Calculated properties

Q: What does PBEsol give for LiNa2Sb (P6_3mc)?
A: The polycrystalline longitudinal sound velocity is 3.295 km s⁻¹, the polycrystalline shear wave velocity is 1.631 km s⁻¹ and the θ_D^el is 184.4 K.

Task: estimate the PET-OMAD-S (machine-learned potential) result for rock-salt ScN (Fm-3m) (at 3 GPa).
Answer: polycrystalline longitudinal sound velocity 9.827 km s⁻¹, polycrystalline shear wave velocity 6.182 km s⁻¹ and θ_D^el 912.0 K
Experimentally, ScN (Fm-3m) at ambient pressure has a Debye temperature of 721 K.